Computed values

- ordered PbSe0.375S0.125Te0.5 (I4/mmm): HSE06 hybrid DFT (remark: doubtful: it includes the strain energy of another functional's geometry) energy of mixing from Pb2SeTe and Pb2STe in the P4/mmm structure -0.343 meV/atom
- CaZn2As2 (P-3m1): HSE06@PBE calculated band gap 1.08 eV